{"formula": "individual Ti atom on the (0001) surface of Re", "xc": "r²SCAN+rVV10", "minimum adatom–Re distance at the TS of the lowest-barrier hop [Å]": 2.42, "h_TS of the easiest hop (zero at the clean surface's outermost atom) [Å]": 1.96, "Bader charge at the saddle point for the most favorable hop [e]": 0.97, "adatom local spin magnetic moment, magnitude, by Hirshfeld analysis at the saddle of the minimum-barrier hop [μB]": 1.04}